Simulation summary

Mg₄CoIn [No. 71] was studied in DFT-r2SCAN, where its elastic tensor component C11 equals 109 GPa, its elastic tensor component C12 equals 26.4 GPa, its elastic tensor component C13 equals 16.4 GPa, its elastic tensor component C22 equals 77.1 GPa, its elastic tensor component C23 equals 28.6 GPa and its elastic tensor component C33 equals 107 GPa.
Sr₂Mg₃Pt₂ [No. 12] was studied in DFT-r2SCAN, where its elastic tensor component C44 equals 34.4 GPa, its elastic tensor component C55 equals 24.2 GPa, its elastic tensor component C66 equals 29.7 GPa, its elastic tensor component C15 equals 2.7 GPa, its elastic tensor component C25 equals 1.2 GPa and its elastic tensor component C35 equals 6.9 GPa.
SrCaIrZn [No. 160] was studied in r2SCAN+rVV10, where its elastic tensor component C11 equals 85.1 GPa, its elastic tensor component C12 equals 46.1 GPa, its elastic tensor component C13 equals 12.8 GPa, its elastic tensor component C33 equals 26.9 GPa, its elastic tensor component C44 equals 6.6 GPa and its elastic tensor component C14 equals 2.3 GPa.
AgScSi₂O₆ [No. 15] was studied in DFT-r2SCAN, where its elastic tensor component C11 equals 189 GPa, its elastic tensor component C12 equals 98.1 GPa, its elastic tensor component C13 equals 62.1 GPa, its elastic tensor component C22 equals 193 GPa, its elastic tensor component C23 equals 89.5 GPa and its elastic tensor component C33 equals 258 GPa.